Computed values

B3LYP-D4/C-PCM run on the third transition state in the aqueous cleavage of the W-O bond of WO2(OH)-OWO2OH (a cluster model of WO3) by H2O2 (keeping its O-O bond), 3 further explicit waters, etchant at 1 mol/L, a path on which the metal first binds the new group; at this point: W-O breaks and H transfer finished: d(W–O) for the bond to the leaving group = 1.919 Å, magnitude of the imaginary vibrational frequency = 470 cm^-1